Calculated properties

AM05 predicts that tetragonal CaPd2Zn2 (I4/mmm) has a volume of 18.3 Å³ per atom.
DFT-HSE06 predicts that AgCdIrH6 (F-43m) has a theoretical smallest direct gap of 4.277 eV and a hole mass (harmonic mean over directions) of 0.828 m_e.